The reaction [C2H3O2]* + MoF6 → F* + [C2H3O2]MoF5 at a full inhibitor layer of acetic acid (bound by AcOH + NH2* → C2H3O2* + NH3; 4.3 per nm²), less one molecule per cell, on amorphous Si3N4 with 4.3 NH2 and 4.3 NH per nm² (1.16 nm² cell) was studied in rev-vdW-DF2//r²SCAN+rVV10 (remark: not checked against measurements; a higher saddle may lie on the way; an unconfirmed saddle; its edge-sharing tetrahedra may be unusually reactive; one patch of a glass that a learned potential made; the slab has a lower form), where its apparent barrier (transition state vs. separated reactants) equals 0.72 eV and its ΔE‡ (from the adsorbed state) equals 1.25 eV.